Calculated properties

Q: What does HSE06-D3(BJ)//r²SCAN+rVV10 give for the etch step (*O)2Si(OH)2 + H2O(g) + H2O(g) → (*O)Si(OH)3 + *OH + H2O(g) (H2O breaking the Si-O back bond, with a second H2O as the proton's relay; once the site has reacted with 1 H2O) on a-SiO2 with a free-OH surface coverage of 1.4 groups/nm² (Si center with Si-O distances of 1.61, 1.62, 1.63 and 1.63 Å before reaction, 1.63 Å bond cleaved, 1.45 nm² simulation cell) (remark: not checked against measurements; one patch of a glass that a learned potential made; one site of one small amorphous model; the surface is metastable, as it has a lower form)?
A: The co-adsorption energy of both molecules before reaction (negative if bound) is -1.29 eV, the reaction energy (from the separated reactants to the separated products) is -0.16 eV, the reaction energy (from the separated reactants to the separated products, at the best site found) is -0.42 eV and the reaction energy (from the separated reactants to the adsorbed products, before desorption) is -0.61 eV.